* monoclinic P21/c HfO<sub>2</sub> co-doped with Al (6.25%) and W (3.12%) on the cation sublattice, fully relaxed, single Hf<sub>29</sub>Al<sub>2</sub>WO<sub>64</sub> SQS: r2SCAN+rVV10 monoclinic angle 99.0 degrees, V/N<sub>cation</sub> 33.91 Å^3